{"formula": "rhombohedral MgTi3N", "sg": "R-3m", "case": "Hf on the Ti site (Hf_Ti), 1 in 21", "xc": "r2SCAN", "unit cell dimension a [Å]": 5.940, "unit-cell edge length c [Å]": 7.260, "average bond length at the dopant site (2 nearest neighbors) [Å]": 2.196, "relative change in mean atomic volume [%]": 1.039}